DFT results

| Compound | Space group | System | Theory | Remark | Formation energy [eV atom⁻¹] | observed |
|---|---|---|---|---|---|---|
| monoclinic Fe-Co-Pd-Ni compound FeCoPd$_4$Ni$_5$ | Cm, #8 | - | MACE-MPA-0 (machine-learned potential) | - | 0.0 | - |
| Mg2NiBr6 | C2/m | - | LDA | doubtful: it includes the strain energy of another functional's geometry | -1.4 | - |
| monoclinic nickel gallium sulfide Ni$_2$GaS$_3$ | Cc, #9 | - | HSE06 | doubtful: it includes the strain energy of another functional's geometry | -0.4 | - |
| monoclinic Bi$_2$In$_6$SbSe$_3$ | C2/m, #12 | - | PET-MAD-S 1.6 (machine-learned potential) | - | -0.3 | - |
| tetragonal Ta-W compound Ta$_4$W$_5$ | I4/mmm, #139 | - | HSE06 | - | -0.1 | - |
| orthorhombic magnesium silver gold oxide Mg$_2$AgAuO$_4$ | Cmmm, #65 | - | r2SCAN | - | -1.5 | - |
| hexagonal Ti-Ni compound Ti$_7$Ni$_3$ | P6$_3$mc, #186 | - | PBEsol | - | -0.2 | - |
| Hf2Zr3S7Se3 | Cm | sheet, 1 layer | SevenNet-0+D3(BJ) (machine-learned potential) | - | -1.5 | - |
| monoclinic hafnium zirconium titanium sulfide Hf$_2$ZrTi$_2$S$_{10}$ | C2/m, #12 | - | rev-vdW-DF2 | - | -1.6 | - |
| Sc3Au2Al4 | C2/m | - | PBEsol | - | -0.7 | - |
| Sn4Cd5PbSe2Te8 | Amm2 | - | mBEEF | doubtful: it includes the strain energy of another functional's geometry | -0.3 | - |
| rhombohedral La-Ir-Co compound La$_6$IrCo | R$\bar{3}$, #148 | - | HSE06 | doubtful: it includes the strain energy of another functional's geometry | -0.2 | - |
| monoclinic ordered Ba$_{0.75}$Sr$_{0.25}$ | C2/m, #12 | - | HSE06 | doubtful: it includes the strain energy of another functional's geometry | 0.0 | - |
| Ca3Ag3AsSb2 | P-62m | - | PET-OMat-S (machine-learned potential) | - | -0.7 | - |
| orthorhombic Sr$_3$SiO | Imma, #74 | - | r2SCAN | - | -1.5 | - |
| tetragonal Ag-In-Sn compound Ag$_{12}$InSn$_2$ | I4/m, #87 | - | LDA | doubtful: it includes the strain energy of another functional's geometry | 0.0 | - |
| triclinic Au-Ga-Sn compound Au$_5$Ga$_2$Sn$_2$ | P$\bar{1}$, #2 | - | vdW-DF-cx | doubtful: it includes the strain energy of another functional's geometry | -0.2 | - |
| tetragonal cesium uranium oxide Cs$_2$UO$_4$ | I4/mmm, #139 | - | MACE-MPA-0 (machine-learned potential) | - | -2.8 | formation enthalpy -1926.3 kJ/mol (298 K) |
| orthorhombic niobium molybdenum silicide NbMoSi | Pnma, #62 | - | r2SCAN+rVV10 | - | -0.5 | - |
| triclinic Bi$_3$Ca$_3$As$_2$PSeS$_2$ | P1, #1 | - | r2SCAN | - | -1.0 | - |
| hexagonal Ti$_3$Zr$_3$Ge$_2$Si | P$\bar{6}$2m, #189 | - | LDA | doubtful: it includes the strain energy of another functional's geometry | -0.8 | - |
| tetragonal Sc-Hf-Pd compound Sc$_4$HfPd$_5$ | P4/mmm, #123 | - | vdW-DF | doubtful: it includes the strain energy of another functional's geometry | -0.9 | - |
| tetragonal Ta-Nb-Mo compound Ta$_2$NbMo$_3$ | P4/mmm, #123 | - | PET-OMat-S (machine-learned potential) | - | -0.2 | - |
| orthorhombic iridium zinc germanide Ir$_6$Zn$_5$Ge | Cmmm, #65 | - | LDA | doubtful: it includes the strain energy of another functional's geometry | -0.2 | - |